Computed values

Within r2SCAN+rVV10//rev-vdW-DF2, solid FePb2(hfac)6 (molecular crystal, space group P-1, 1 formula unit per primitive cell, an ordered model of a disordered crystal) (remark: the same calculation in rev-vdW-DF2 missed its lab check on differences between like compounds) is found to have a static sublimation energy (no vibrations) of 254.2 kJ/mol and a sublimation enthalpy at 298 K of 248.8 kJ/mol.
Within hybrid DFT (HSE06), a complex of titanium substituting for magnesium and boron substituting for magnesium in B1 MgO (charge +2, spin 1/2, about C1 symmetry, nucleus: B with 3 O at 1.40 Å and 3 Mg at 2.43 Å, part of the defect, 3.67 Å from the atom with the most spin) (remark: in a test radical the isotropic part was over 25% off the all-electron value) is found to have an isotropic ¹¹B hyperfine coupling a of 0.03 MHz and an axial ¹¹B hyperfine coupling b (A∥ = a + 2b) of 0.50 MHz.
Within ωB97X-D3(BJ), SiHBr3 + SiH4 → SiH2Br2 + SiH3Br (gas-phase ligand exchange) is found to have a Si-Br distance (reacting bond in the first reactant) of 2.19 Å, a Si-Br Mayer bond order (reacting bond in the first reactant) of 1.22, a Hirshfeld charge on the Si in the first reactant of 0.28 e, a Si-H distance (reacting bond in the second reactant) of 1.48 Å, a Si-H Mayer bond order (reacting bond in the second reactant) of 0.96 and a Hirshfeld charge on the Si in the second reactant of 0.29 e.
Within ωB97X-D3(BJ), gas-phase Si2H6 activation by CoH(PF3)3 through oxidative addition to yield CoH(SiH3)2(PF3)3 is found to have a Si-Si distance (broken bond, in the product) of 2.91 Å, a Si-Si Mayer bond order (broken bond, in the product) of 0.17, a Co-Si distance (shorter new bond in the product) of 2.27 Å, a Co-Si Mayer bond order (shorter new bond in the product) of 0.71, a Co-Si distance (longer new bond in the product) of 2.29 Å and a Co-Si Mayer bond order (longer new bond in the product) of 0.75.
Within DFT (r2SCAN), an ordinary near-interface O atom in the Si4O5N2/Si(001) system (0.6 Å into the Si from interface 2, total charge +1, reaction: H in a bond of the channel → H on the interface's O) (remark: one path at one site in one model; an end point may not be fully relaxed; the reactants have a lower arrangement; not checked against measurements) is found to have a forward barrier of 1.59 eV and a reaction energy (final less initial state) of 0.19 eV.
Within RPBE//r2SCAN+rVV10, the reaction SiH4(g) → SiH3* + H* (dissociative adsorption) at the two atoms of one dimer (bare As and bare As) on clean c(4×4)β-reconstructed AlAs(001) surface (middle dimer in the block, 1.28 nm² in-plane cell) (remark: r2SCAN+rVV10 missed its lab check on barriers) is found to have an activation barrier (from the adsorbed state) of 1.62 eV, a transition-state energy (relative to the separated reactants) of 1.78 eV and an overall barrier (largest rise from any state to a later one) of 1.78 eV.
the silylation Pt(CH3)2(cod) + Si2Cl6 = Pt(SiCl3)(CH3)(cod) + SiCl3CH3, gas phase (cod: 1,5-cyclooctadiene) was studied in PW6B95-D3(BJ)//ωB97X-D3(BJ) (remark: not checked against measurements; part of the path wasn't followed, so the barrier may be higher), where its transition-state enthalpy at 298 K (relative to the separated reactants, singlet path, step 2 of 2) equals -50.3 kJ/mol.
An ordered monolayer of the aminosilane C15H36N2Si (O-H* + R-SiMe2(NMe2) → O-SiMe2R* + HNMe2, R = 11-aminoundecyl) on (0001) face of α-quartz (SiO2) carrying 9.7 geminal silanol groups per square nanometre was studied in r2SCAN+rVV10 on rev-vdW-DF2 geometries (remark: not checked against measurements; a small difference, which magnifies errors), where its reaction energy per added molecule (on going from 1.95 to 2.44 per nm², negative if favourable) equals -0.9 eV and its reaction energy per added molecule (on going from 2.44 to 3.25 per nm², negative if favourable) equals -0.5 eV.
Within DFT (r2SCAN), one impact of a neutral 35 eV Ar atom on rearranged form of amorphous Al2O3 with F (incident along the normal, aimed at a point 0.1 Å from the highest atom, which is F, on a line that passes 0.07 Å from F 1.3 Å above the top and 0.98 Å from Al at the top, slab at 0 K) (remark: not checked against measurements; one trajectory, not a mean; a learned potential made the glass) is found to have a lasting energy change (of the relaxed slab and whatever left it, at rest, over the untouched slab and the free projectile) of 1.62 eV.
Within DFT-PBEsol, S on O's site next to a vacancy of O in HfSiO4 (I41/amd) (in the lowest form on its migration path) (remark: not checked against measurements) is found to have a lowest principal value of the elastic dipole (positive if it expands the crystal) (charge 0) of 0.2 eV, a middle principal value of the elastic dipole (positive if it expands the crystal) (charge 0) of 5.3 eV and a highest principal value of the elastic dipole (positive if it expands the crystal) (charge 0) of 21.5 eV.
An O atom (bonded to 1 In, 1 Ga and 1 Zn; 3.02 Å from the defect) at an O vacancy (charge 0; the missing O was bonded to 3 In and 1 Zn; nearest metals In at 1.9 Å, Zn at 1.9 Å, In at 2.1 Å, In at 3.2 Å and Zn at 3.5 Å) in amorphous In-Ga-Zn oxide (In:Ga:Zn = 3:2:1) was studied in DFT (r2SCAN) (remark: not checked against measurements; a learned potential made the glass; it may ionize in a larger cell; with the core hole its sign may differ), where its initial-state O 1s binding-energy shift (relative to its element's mean in the defect-free film) equals -0.22 eV and its initial-state O 1s binding-energy shift (relative to the same atom without the defect) equals -0.02 eV.
an intermediate minimum on the potential energy surface for the gas-phase ligand exchange TaH(CH3)2Cl2 + AlH3 → TaH2(CH3)Cl2 + AlH2(CH3) (spin multiplicity 1, containing both the breaking and the forming bonds) was studied in ωB97X-D3(BJ), where its Al-C distance (bond that the reaction forms) equals 2.13 Å and its Al-C Mayer bond order (bond that the reaction forms) equals 0.56.